HfVSn2S8 (space group P3m1), (0001) biaxial strain, ε = -0.5%
functional: MVS
net spin moment: 0.08 μ_B/atom

MnTe2 (space group Cmce), (001) biaxial strain, ε = +0.8%
functional: rev-vdW-DF2
DOS near EF (about ±0.2 eV): 0.742 states/eV per atom
spin polarization P close to the Fermi level: -16.87 %
largest on-site spin moment: 2.937 μ_B
magnetocrystalline anisotropy per atom (positive favours an easy axis over an easy plane): 0.782 meV per atom
magnetocrystalline anisotropy energy density (positive for an easy axis): 4.857 MJ/m³
orbital contribution to the magnetic moment of the most magnetic element: 0.073 μ_B
experiment: unstrained MnTe2 (cubic, Pa-3): ordered moment 5 μB (for Mn, 4.2 K)

C3H9ClSn (space group P21/m), P = 1 GPa
functional: LDA
remark: doubtful
directional harmonic mean hole mass ⟨1/mh*⟩⁻¹: 2.659 m_0

Ca2MoO5 (space group C2)
functional: GGA-PBEsol
mean atomic volume: 14.8 Å³ per atom

SrCaAgN (space group Cmcm)
functional: r²SCAN
heat of formation: -0.65 eV per atom

ordered Zr0.5Ti0.5WC2 (space group C2/m)
functional: LAK
theoretical electronic band gap: 0.00 eV

Ta2MoPd9 (space group P4/mmm), (001) biaxial strain, ε = +2.4%
functional: PBEsol+DMFT
long-time d-shell moment in the paramagnet (maximum over sites): 3.190 μ_B
largest instantaneous d-electron local moment: 3.455 μ_B

Ni2AuSn (space group F-43m)
functional: r²SCAN
a: 6.187 Å
volumetric mass density: 12.14 g cm⁻³
average nearest-neighbor distance ⟨dNN⟩: 2.679 Å

Co3Pt5 (space group P4/mmm)
functional: EAM (force field)
mean atomic volume: 13.4 Å³ per atom

PdAuSn2 (space group P-3m1), P = 2 GPa
functional: SevenNet-l3i5 (machine-learned potential)
mean atomic volume: 21.7 Å³ per atom

Au3Mg4 (space group I4/mmm), (110) biaxial strain, ε = +3.6%
functional: r²SCAN
mean atomic volume: 19.5 Å³ per atom

C14H6Br2O2 (space group P-1), P = 6 GPa
functional: rVV10
remark: doubtful
electron band mass: 1.75 m_0